Calculated properties

| Compound | Case | Method | Remark | Result |
|---|---|---|---|---|
| α-cristobalite SiO2(101) with 2.4 OSiMe3 and 2.4 OH per nm² | reacted Cl2 (split into CH3Cl (with CH3 from the slab, with no bond to the surface) and Cl (on Si)), coverage 0.61 per nm² | r²SCAN on r²SCAN+rVV10 geometries | one of several forms of this termination; other products may be lower | shift of the vacuum level by the adsorbate (relative to the adsorbate-free surface) 0.21 eV |
| low-density a-InGaZnO4 (ρ = 4.75 g/cm³) | O atom (neighbours In at 2.09 Å (which has 5 O), In at 2.14 Å (5 O), In at 2.22 Å (5 O), In at 2.32 Å (5 O); 2.66 Å from the defect) at an O vacancy (charge +2; the missing O was bonded to 3 In; nearest metals In at 2.3 Å, In at 2.5 Å, In at 2.7 Å, Ga at 3.2 Å and Ga at 3.6 Å), broadened by 1 eV, energy scale aligned to the experimental peak of ZnO | r²SCAN with half a core hole | such values missed their lab check; a learned potential made the glass | onset of the O K-edge absorption (where the cross-section reaches 0.25 Mb) 531.30 eV; centroid of the O K-edge absorption (over 528 to 548 eV) 538.31 eV; peak energy of the O K-edge absorption (1st of 2 peaks) 532.8 eV; peak energy of the O K-edge absorption (2nd of 2 peaks) 538.5 eV |